Simulation summary

| Compound | Space group | Theory | Remark | Mean electron mass [m_e] |
|---|---|---|---|---|
| C4 Si3 Ti1 | P-4m2 | GFN1-xTB (tight binding) | doubtful | 4.82 |
| HfSnS4 | I-4 | r2SCAN | - | 0.61 |
| Gd1 O4 Sb1 | P2/c | HSE06 | - | 0.43 |
| F6 Li1 Pt1 Rb1 | P312 | r²SCAN+SOC | doubtful | 7.29 |
| ordered WSe<sub>1.5</sub>Te<sub>0.5</sub> | Imm2 | rVV10 | doubtful | 0.55 |
| AsSe4SF | P1 | rVV10 | - | 0.68 |
| ordered CsK<sub>0.5</sub>Rb<sub>0.5</sub>AgSb | Pm | vdW-DF3-opt2 | - | 0.29 |
| As1 Ga4 In2 N1 P4 | P1 | HSE06 | - | 0.10 |
| Bi1 K2 Mg2 Sb1 | P4mm | PBEsol | - | 0.10 |
| Cs1 K1 Se1 | P4/nmm | MVS | - | 0.32 |
| Cs2InCl5 | I4mm | r2SCAN | - | 0.67 |
| Ag2 Hg1 S3 Si1 Te1 | Cm | r2SCAN | - | 0.17 |